First-principles data

dissociation of adsorbed Si3H8 into adsorbed SiH3SiH2SiH2 and H on the I-covered, Si-terminated NbSi2(10-12) surface (5.2 I nm⁻²), lateral cell area: 1.53 nm² by harmonic transition-state theory on r2SCAN+rVV10//rev-vdW-DF2 (remark: the same calculation in rev-vdW-DF2 missed its lab check on clean surfaces' barriers; the surface itself rearranges; the layer rearranges into a higher form than its reference, and a lower one may exist; any barrier to entering the layer is left out; no saddle, as the path falls straight to the products) -> log10 of the reaction probability per collision from the gas (300 °C, if the layer doesn't block it) -1.2
gaseous LaH(tBu)2⁻, doublet, rearranged, anion of: bis(tert-butyl)hydridolanthanum by ωB97X-D3(BJ) -> zero-point energy 6.572 eV
Si(111), with one H on each top Si atom, etch step (*Si)3Si(OCH3) + HF(g) → (*Si)2SiF(OCH3) + *SiH (HF breaking the Si-Si back bond), 1.15 nm² cell by HSE06-D3(BJ)//r2SCAN+rVV10 (remark: its k-points omit Γ, so the gap may be too wide) -> computed gap of the thin slab with its surface states (before the step) 1.84 eV, highest occupied level of the slab (before the step, relative to vacuum) -5.12 eV, lowest unoccupied level of the slab (before the step, relative to vacuum) -3.28 eV, computed gap of the thin slab with its surface states (at the transition state) 1.86 eV, computed gap of the thin slab with its surface states (with the products adsorbed) 1.91 eV
Ca/Nb co-doped rocksalt GaN with 8.33% Ca and 4.17% Nb on the cation sites, fully relaxed, single Ga42Ca4Nb2N48 SQS by r2SCAN+rVV10 -> volume per cation site 19.74 Å³
baddeleyite-type hafnium dioxide, C-Sc pair (C_O–Sc_Hf), charge +1, spin 1, on the O site with 3 Hf at a mean 2.08 Å, about C1 symmetry, nucleus: Sc with 6 O at 2.06 to 2.19 Å and 1 C at 2.31 Å, part of the defect, 2.31 Å from the atom with the most spin by hybrid DFT (HSE06) (remark: not checked against measurements; the ground state is unsure) -> quadrupole coupling eQVzz/h of ⁴⁵Sc 16.3 MHz, field-gradient asymmetry η 0.59
Si3N4 on the polar faces of Al0.25Ga0.75N, N atom (bonded to 2 H at 1.03 to 1.04 Å, 1 Si at 1.79 Å and 1 Ga at 1.99 Å; bonded to the added H; 1.2 Å into the amorphous Si3N4 from the interface at the metal face (0001) of Al0.25Ga0.75N) at interstitial H (charge +1; 1.8 Å into the amorphous Si3N4 from the interface at the metal face (0001) of Al0.25Ga0.75N) in a stack by r2SCAN ΔSCF on HSE06 geometries (remark: atoms' shifts narrowly missed their lab check; one small model of the interface; includes a wider rearrangement of the stack; a bond of the stack has broken; not converged with the cell's size) -> core-level N 1s binding-energy shift (relative to the same atom without the defect) 0.07 eV
ZnF2(110), ligand transfer F* + Zn(CH3)2 → CH3* + ZnF(CH3), which hands CH3 to a top Zn atom (originally bonded to 5 F), 1.65 nm² cell by transition-state theory on rev-vdW-DF2//r2SCAN+rVV10 (remark: r2SCAN+rVV10 missed its lab check on barriers; the products lie above the transition state) -> log10 of the rate of crossing the barrier in s⁻¹ (from the gas at 1 Torr, per free site, 250 °C) 4.6, log10 of the rate of crossing the barrier in s⁻¹ (from the gas at 1 Torr, per free site, 350 °C) 4.1, log10 of the rate constant of crossing the barrier in s⁻¹ (from the adsorbed state, 150 °C) 10.1, log10 of the rate constant of crossing the barrier in s⁻¹ (from the adsorbed state, 250 °C) 10.5, log10 of the rate constant of crossing the barrier in s⁻¹ (from the adsorbed state, 350 °C) 10.7
one additional F atom incorporated in an amorphous Ru37Ta37N26 matrix, single cell, lowest-energy site, Ta neighbors at 2.16, 2.19 and 2.59 Å, no ZPE by PBEsol on rescaled r2SCAN geometries (remark: not checked against measurements; a most stable site has a host atom moved to another place, and a lower one may have been missed; a learned potential made the glass) -> solution energy at the most stable site (per atom, from F2 gas) -2.90 eV
anatase TiO2 (I41/amd) with Ce on 3.12% of the Ti sites (9.1×10²⁰ cm⁻³), periodic array of neutral dopants, at the undoped r2SCAN lattice, no spin-orbit coupling by DFT (r2SCAN) (remark: not checked against measurements) -> shift on doping of the lowest level into which the valence band edge splits -0.190 eV, spectral weight of the lowest level into which the valence band edge splits 7 %, shift on doping of the second-lowest level into which the valence band edge splits 0.006 eV, spectral weight of the second-lowest level into which the valence band edge splits 82 %
Ta(NtBu)(NEt2)3 adsorbed on fluorinated rutile SnO2(110), with 4.7 terminal F and 4.7 bridging F per nm², 0.58 intact molecules per nm² by r2SCAN+rVV10 (remark: the gap nearly closes, so it's sensitive to the cell and method) -> shortest bond from adsorbate Ta to surface F 2.27 Å, largest change in Ta-N bond length on adsorption 0.147 Å, largest change in C-N bond length on adsorption -0.015 Å, largest change in C-H bond length on adsorption -0.010 Å
wurtzite GaN (P63mc), Mn on Ga's site, charge +2, 2 unpaired electrons, no free-carrier scattering, 1e20 defects/cm³, averaged over directions by HSE06 (partly with r2SCAN force constants) + T-matrix and Boltzmann transport (remark: the same calculation in r2SCAN missed its lab check on dopants that give free carriers; the defect's scattering is probably a little low; leaves out scattering by the defect's spin or reorientation; the change in the bonds probably reaches beyond the atoms calculated; from a small supercell, whose images affect the defect strongly) -> reduction of the lattice thermal conductivity at 300 K 34 %, added thermal resistivity at 300 K 2.1 m K/kW
wurtzite aluminum nitride, Zr at the Al position (Zr_Al), charge -1, spin 1, about C3v symmetry, nucleus: N with 3 Al at 1.85 Å and 1 Zr at 2.34 Å, 2.34 Å from the atom with the most spin by r2SCAN on HSE06 geometries (remark: in a test radical the isotropic part was over 25% off the all-electron value) -> isotropic ¹⁴N hyperfine coupling a -0.59 MHz, axial ¹⁴N hyperfine coupling b (A∥ = a + 2b) -0.44 MHz